Simulation summary

formula	symmetry	case	theory	remark	result	measured
Ti₂Te	#139	Zr at the Ti position, 1 out of 18	r²SCAN	-	substitution energy 0.1 eV	-
In3AlSe6	Cm	P substituting for Se (site 2 of 6), 1 in 18	HSE06+D3(BJ)	-	computed widest gap near the Fermi level 0.752 eV; computed gap between filled and empty levels 0.752 eV; net spin moment of the cell 1 μB; largest spin moment on one atom 0.353 μB	-
CrCu₈	#139	(001) slab, 7.3 Å thin film	HSEsol	-	computed band gap 0.0 eV	-
EuHgSnS4	Ama2	Al substituting for Hg, 1 in 4	r²SCAN	-	density of states within about 0.4 eV of the Fermi level 0.873 states/eV per atom; spin polarisation near the Fermi level 94.26 %; net spin moment of the cell 27 μB; largest spin moment on one atom 6.766 μB	-
strontium hafnium oxide	#63	-	LDA	-	formation energy -3.6 eV/atom	SrHfO3 (monoclinic): formation enthalpy = -1783.6 kJ/mol (298 K)
FePd₃	#194	neutral Fe-on-Pd antisite, 24-atom simulation cell	GGA-PBEsol	-	density of states within about 0.4 eV of the Fermi level 0.836 states/eV per atom; spin polarisation near the Fermi level -48.36 %; net spin moment of the cell 27.27 μB; largest spin moment on one atom 3.271 μB	-
TaNiSi	#189	(101̄0) slab, 10.6 Å thin film	BEEF-vdW	-	density of states within about 0.2 eV of the Fermi level 0.790 states/eV per atom	-
Hf₃Ti₂In	#65	(010) slab, 6.6 Å thin film	GGA-PBEsol	-	density of states within about 0.2 eV of the Fermi level 2.040 states/eV per atom	-
NiSi	-	(001) film, about 8 Å thick, with Co for the outermost Ni	GGA-PBEsol	-	mean distance to the nearest neighbour 2.243 Å; height between the outermost atoms 6.625 Å; distance from a replaced site to the nearest atom of the rest of the film 2.211 Å	-
Mg₁₂PtIn₃	#123	Hg at the In position (site 2 of 2), 1 out of 6	HSE	doubtful: it includes the strain energy of another functional's geometry	substitution energy -0.2 eV	-
ScIn2Se4	R-3m	sheet, 2 layers	r²SCAN	-	density of states within about 0.2 eV of the Fermi level 0.520 states/eV per atom	-
La₂Zn₂SiGe	#20	-	HSE	-	computed band gap 0.0 eV	-
Cu3Au-type PtCu₃	-	-	GGA-PBEsol	-	lattice constant a 3.667 Å	a = 3.717 Å (cubic)
Rh2MoO6	P42/mnm	(001) surface, 18.0 Å film	HSE	doubtful	computed smallest direct gap 0.750 eV	-
Ti₃Rh₂Pt₂	#12	(001) slab, 18.8 Å thin film	GGA-PBEsol	-	surface energy 2.3 J/m2	-
niobium tetratelluride	#15	Hf at the Nb position, 1 out of 6	GGA-PBEsol	-	substitution energy -1.0 eV	-
Sn₂Ge₃Te₅	#160	-	r²SCAN	doubtful	mean electronic relative permittivity 38.57; long-wavelength refractive index (mean over directions) 6.210	-
ZrPtSe2Te2	P-3m1	neutral H interstitial, 24-atom cell, from the pure elements	HSE06+D3(BJ)	doubtful: it includes the strain energy of another functional's geometry	formation energy 0.9 eV	-
MgCu2SbS4	I-42m	Au substituting for Cu, 1 in 8	HSE	doubtful: it includes the strain energy of another functional's geometry	substitution energy 0.7 eV	-
UFeAs₂	#129	-	LDA	-	density of states within about 0.4 eV of the Fermi level 1.731 states/eV per atom	-
LaBiO2Te	I4mm	-	r²SCAN+D4	-	hole mass (harmonic mean over directions) 0.607 m_e	-
Zr₃NbCu₂	#123	-	WC	doubtful: it includes the strain energy of another functional's geometry	formation energy 0.0 eV/atom	-
K₂Ca₂PAs	#99	neutral H at an interstitial site, 24-atom simulation cell	GGA-PBEsol	-	net spin moment of the cell 1 μB; largest spin moment on one atom 0.212 μB	-
BaZn₂InSn	-	film with its surfaces parallel to the (100) planes, ca. 9 Å thick, in the ordered crystal's own setting, outermost In sites occupied by Tl	HSE	-	work function 3.6 eV	-